Calculated properties

ScPS [Pnma]
functional: HSE06
theoretical band-gap energy: 0.06 eV

Na₃POSe₃ [Cmc2₁, orthorhombic]
functional: r2SCAN
theoretical band-gap energy: 2.46 eV

Heusler Co₂FeGe
functional: r2SCAN
theoretical band-gap energy: 0.00 eV

Rb₂CaGeI₆ [Fm3̄m, cubic]
functional: HSE06
theoretical band-gap energy: 3.38 eV

C₂₄H₁₂Cl₄FeO₁₀S₈ [C2/m, monoclinic]
functional: HSE06
theoretical band-gap energy: 0.00 eV

Bi₂GeSe₄ [R3̄m, rhombohedral]
functional: r2SCAN+rVV10
theoretical band-gap energy: 0.66 eV

RaSr(O₂)₂ [C2/m, monoclinic]
functional: HSE06
theoretical band-gap energy: 4.47 eV

UCm₆O₁₂ [R3̄, rhombohedral]
functional: r2SCAN
theoretical band-gap energy: 0.84 eV

Ba₃O(CO₄) [I4/mcm, tetragonal]
functional: HSE06
theoretical band-gap energy: 5.26 eV

Ce₄AsTe₃ [I4/mmm, tetragonal]
functional: r2SCAN+rVV10
theoretical band-gap energy: 0.00 eV

CsCaTaS₄ [P2₁/m, monoclinic]
functional: r2SCAN+rVV10
theoretical band-gap energy: 2.79 eV

Ba₃In₂MoO₉ [Immm, orthorhombic]
functional: HSE06
theoretical band-gap energy: 2.95 eV